Simulation summary

SnSSe [P21/m], sheet, 1 layer | LDA (remark: doubtful) | electron band mass 0.33 m_e
B6N3As2P [P31m] | GFN1-xTB (tight binding) | electron band mass 0.56 m_e
Sr3HfTi2O9 [P-3m1] | PBE | electron band mass 0.65 m_e
BaSrZrTiO6 [Pmm2] | PBEsol | electron band mass 0.62 m_e
NaBiSSe [R3m] | PBEsol | electron band mass 0.19 m_e
Y3ScIn2N6 [Pmmm] | PBEsol | electron band mass 0.10 m_e
InGaS2 [P-3m1], sheet, 3 layers | r2SCAN+rVV10 | electron band mass 0.21 m_e
Ba2SnPbS4 [P21] | LDA | electron band mass 0.33 m_e
wulfenite (PbMoO4) [I41/a] | LAK | electron band mass 1.07 m_e
Sn3S2Se4 [Cm] | optB88-vdW (remark: doubtful) | electron band mass 0.30 m_e
LaScTaNbO8 [C2] | LDA (remark: doubtful) | electron band mass 2.25 m_e
BiSbTe3 [R3m], 2D sheet, 2 monolayers | PBE+D3 | electron band mass 0.09 m_e
AlGaO3 [R3c] | mBJ | electron band mass 0.40 m_e
Sn2PtSSe5 [Cm], 2D sheet, 1-layer-thick film | PBE+D3(BJ) (remark: doubtful) | electron band mass 0.65 m_e
CdCoC2O6 [R-3] | r2SCAN | electron band mass 2.66 m_e
HgMg2ZnS2Te2 [P1] | PBEsol (remark: doubtful: the gap is so narrow that the bands may be inverted) | electron band mass 0.09 m_e
ZrWN2O2 [Pc] | LAK | electron band mass 0.79 m_e
Y2In2Al3GaO12 [R3] | PBEsol | electron band mass 0.34 m_e
Bi2Te2Se [R-3m], 2D sheet, 2 monolayers | PBE+D4 | electron band mass 0.08 m_e
2H-molybdenum(IV) telluride [P63/mmc] | PBE | electron band mass 0.52 m_e
La2HfTiO7 [Imma] | r2SCAN (remark: doubtful) | electron band mass 1.66 m_e
Ba2SnTiO6 [Fm-3m] | RPBE | electron band mass 0.46 m_e
Cd2Bi2O4BrCl [Pm] | PBE+D3 | electron band mass 0.58 m_e
WMoTe4 [Cm] | PBE (remark: doubtful) | electron band mass 0.53 m_e
Ge4S2TeSe [Pm] | LDA | electron band mass 0.22 m_e
Cd2Ag2AsPO8 [Amm2] | RPBE | electron band mass 0.31 m_e
YSc2AlN4 [R3m] | PBE (remark: doubtful: the gap is so narrow that the bands may be inverted) | electron band mass 0.27 m_e
MgCdB4H16 [Cmm2] | LDA | electron band mass 0.56 m_e
GaAl4AsSb4 [P1] | r2SCAN (remark: doubtful) | electron band mass 0.18 m_e
Ga5P3As2 [R3m] | LDA | electron band mass 0.07 m_e
indium(II) sulfide [C2/m], 2D sheet, 2 monolayers | r2SCAN+D4 | electron band mass 0.41 m_e
KLaZr2O6 [I-42m] | PBEsol | electron band mass 3.17 m_e